Computed values

wurtzite GaN (space group P63mc), Ge on Ga's site next to a vacancy of Ga, charge +1, spin 3/2, about C1 symmetry, nucleus: Ga with 4 N at 1.93 to 1.94 Å, 3.89 Å from the atom with the most spin, mean of 3 alike by DD-PBE0 on HSE06 geometries (remark: the ground state is unsure; the isotropic part lacks core polarization) → isotropic ⁶⁹Ga hyperfine coupling a -32.8 MHz, axial ⁶⁹Ga hyperfine coupling b (A∥ = a + 2b) -0.42 MHz
monoclinic Ga₂O₃, Ga-site Mn, charge +1, spin 3/2, on the Ga site with 6 O at a mean 2.00 Å, about Cs symmetry, nucleus: Ga with 6 O at 1.92 to 2.13 Å, 3.1 Å from the atom with the most spin, mean of 2 alike by PBEsol on HSE06 geometries (remark: the isotropic part lacks core polarization) → isotropic ⁶⁹Ga hyperfine coupling a 15.1 MHz, axial ⁶⁹Ga hyperfine coupling b (A∥ = a + 2b) 1.05 MHz
monoclinic ZnGaInO₄ (space group P2/m), defect pair of Zn-site Li and a vacancy on the O sublattice, Ga and Zn ordered in rows, charge 0, spin 1/2, on the O site with 3 In and 1 Zn at a mean 2.12 Å, about Cs symmetry, nucleus: Ga with 5 O at 1.86 to 2.14 Å, 3.61 Å from the atom with the most spin, mean of 2 alike by r²SCAN on HSE06 geometries (remark: this charge is never the stable one; the isotropic part lacks core polarization; in a test radical the isotropic part was over 25% off the all-electron value) → isotropic ⁶⁹Ga hyperfine coupling a 69.9 MHz, axial ⁶⁹Ga hyperfine coupling b (A∥ = a + 2b) 1.49 MHz
zincblende GaAs, Ga-site P, charge +1, spin 1/2, about C3v symmetry, nucleus: Ga with 4 As at 2.44 to 2.49 Å, 2.49 Å from the atom with the most spin, mean of 3 alike by hybrid DFT (HSE06) (remark: rough, as it's sensitive to the k-mesh; the isotropic part lacks core polarization) → isotropic ⁶⁹Ga hyperfine coupling a -17.9 MHz, axial ⁶⁹Ga hyperfine coupling b (A∥ = a + 2b) 0.41 MHz